Calculated properties

1. Pt₂K₃O₄ in No. 63: r2SCAN meta-GGA saturation magnetic polarisation Js 0.072 T
2. NiTi₅Sb₂ in No. 140: r2SCAN meta-GGA saturation magnetic polarisation Js 0.21 T, electron spin polarisation at εF -30 %
3. Ir₄Co₃Fe₂ in No. 12: r2SCAN meta-GGA saturation magnetic polarisation Js 1.27 T, electron spin polarisation at εF -4 %
4. RuRhSr₂O₆ in No. 148: r2SCAN meta-GGA saturation magnetic polarisation Js 0.29 T
5. ZnCrSc₂C in No. 123: r2SCAN meta-GGA saturation magnetic polarisation Js 0.33 T, electron spin polarisation at εF -9 %
6. YCrF5 in P21/c: r2SCAN+U saturation magnetic polarisation Js 0.39 T
7. CoScAs in No. 62: r2SCAN meta-GGA saturation magnetic polarisation Js 0.24 T, electron spin polarisation at εF -30 %
8. PuCl3 in P63/m: r2SCAN meta-GGA saturation magnetic polarisation Js 0.57 T
9. Fe5Co2 in C2/m: r2SCAN meta-GGA saturation magnetic polarisation Js 2.48 T, electron spin polarisation at εF -32 %
10. Ca6Pt2In in Immm: r2SCAN meta-GGA saturation magnetic polarisation Js 0.029 T, electron spin polarisation at εF -16 %
11. NiSiF6 in R-3: r2SCAN+U saturation magnetic polarisation Js 0.27 T
12. VCrMnGe in F-43m: r2SCAN meta-GGA saturation magnetic polarisation Js 0.47 T, electron spin polarisation at εF -100 %
13. PuK₂Br₄Cl₂ in No. 12: r2SCAN+rVV10 saturation magnetic polarisation Js 0.16 T
14. Sn₃Yb₅ in No. 140: r2SCAN meta-GGA saturation magnetic polarisation Js 0.006 T, electron spin polarisation at εF -87 %
15. CeNi5In in P63/mmc: r2SCAN meta-GGA saturation magnetic polarisation Js 0.078 T, electron spin polarisation at εF -46 %
16. PtNi₈Co₂ in No. 12: r2SCAN meta-GGA saturation magnetic polarisation Js 0.95 T, electron spin polarisation at εF -73 %
17. Hf₂Pu₂O₅S₂ in No. 139: r2SCAN meta-GGA saturation magnetic polarisation Js 0.62 T, electron spin polarisation at εF 100 %
18. Fe₄NiLa₅O₁₅ in No. 12: r2SCAN+U saturation magnetic polarisation Js 0.23 T, electron spin polarisation at εF 100 %
19. MnSr₄As₄ in No. 137: r2SCAN+rVV10 saturation magnetic polarisation Js 0.13 T, electron spin polarisation at εF 100 %
20. YPt2O6 in P-31m: r2SCAN meta-GGA saturation magnetic polarisation Js 0.10 T, electron spin polarisation at εF -89 %
21. CoRbAsF₆ in No. 1: r2SCAN+U saturation magnetic polarisation Js 0.22 T
22. K₃Rb₄F₈ in No. 12: r2SCAN meta-GGA saturation magnetic polarisation Js 0.031 T, electron spin polarisation at εF -97 %
23. VCdTl₂F₆ in No. 225: r2SCAN+U saturation magnetic polarisation Js 0.22 T
24. Na₆IrO₈ in No. 2: r2SCAN meta-GGA saturation magnetic polarisation Js 0.064 T, electron spin polarisation at εF 100 %